DFT results

Formula  Space group  System  Functional  Result
Sc4Ni2RuIn  R-3m  Mössbauer hyperfine parameters of 99Ru  r2SCAN meta-GGA  Ru IS vs. Ru metal 0.11 mm/s; quadrupolar coupling constant at the Ru nucleus 0.34 mm/s; Ru-site Vzz 4.40 ×10²¹ V/m²; Ru quadrupolar asymmetry parameter ηQ 0.00
BaNpO4(OH)·H2O  P-1  -  r2SCAN meta-GGA  bulk elastic modulus 48 GPa
Sr6PdAg5  Cmmm  -  r2SCAN meta-GGA  reflectivity at 450 nm 49 %; reflectivity at 550 nm 52 %; reflectivity at 633 nm 45 %; reflectivity at 650 nm 44 %
CaMn6AlGe5  Cm  -  r2SCAN meta-GGA  magnitude of the Al quadrupole coupling constant 7.05 MHz; highest pure quadrupole resonance frequency of aluminum 2.10 MHz
Sr3Mg2Ag4  C2/m  -  r2SCAN meta-GGA  average atomic basin volume of strontium from Bader analysis 22.0 Å³; average atomic basin volume of magnesium from Bader analysis 12.9 Å³; average atomic basin volume of silver from Bader analysis 39.7 Å³
BaPd2Zn2  I4/mmm  -  r2SCAN meta-GGA  average volume per atom 21.2 Å^3/atom
Ti5WC6  C2/m  -  r2SCAN meta-GGA  unscreened Drude plasma frequency ħω_p 4.93 eV; smallest principal Drude plasma energy ħω_p 4.59 eV; first (lowest) plasmon energy 13.10 eV; fraction of incident sunlight absorbed by an opaque specimen 50 %; light transmittance τv of a 10 nm layer 29 %; width of the photon-energy range with hyperbolic dispersion 0.00 eV
Ta4S9Cl8  I4mm  -  r2SCAN+rVV10  average atomic basin volume of tantalum from Bader analysis 11.5 Å³; average atomic basin volume of sulfur from Bader analysis 24.3 Å³; average atomic basin volume of chlorine from Bader analysis 32.1 Å³